At the r2SCAN+rVV10 level, RbK2OI (P4/mmm) shows a calculated minimum vertical gap between the valence and conduction bands of 1.22 eV. According to HSE06, rhombohedral PbZn(BO$_3$)$_2$ (R$\bar{3}$) has a calculated minimum vertical gap between the valence and conduction bands of 3.69 eV and a density of 6.36 g/cc. According to HSE06, monoclinic NbS$_2$Cl$_2$ (C2/m) has a calculated minimum vertical gap between the valence and conduction bands of 2.43 eV. According to HSE06, orthorhombic LiIn$_2$SbO$_6$ (Pmn2$_1$) has a calculated minimum vertical gap between the valence and conduction bands of 3.68 eV. At the HSE06 level, monoclinic TlC$_2$O$_2$ (C2/m) shows a calculated minimum vertical gap between the valence and conduction bands of 2.88 eV. At the r2SCAN+D4 level, trigonal LiCd$_2$Br$_2$Cl$_3$ (P3m1) shows a calculated minimum vertical gap between the valence and conduction bands of 3.79 eV. According to HSE06, orthorhombic RbCl$_3$ (Pnma) has a calculated minimum vertical gap between the valence and conduction bands of 4.27 eV and a density of 2.47 g/cc. At the HSE06 level, AuCN (P6mm) shows a calculated minimum vertical gap between the valence and conduction bands of 2.22 eV. At the HSE06 level, monoclinic SbBO$_3$ (Cc) shows a calculated minimum vertical gap between the valence and conduction bands of 5.54 eV. At the r2SCAN level, orthorhombic Li$_2$SiN$_2$ (Ibam) shows a calculated minimum vertical gap between the valence and conduction bands of 4.53 eV. According to r2SCAN+rVV10, tetragonal LiAgI$_2$ (I4$_1$/amd) has a calculated minimum vertical gap between the valence and conduction bands of 3.11 eV. According to HSE06, monoclinic AlB$_2$P$_3$O$_{12}$ (C2) has a calculated minimum vertical gap between the valence and conduction bands of 8.66 eV.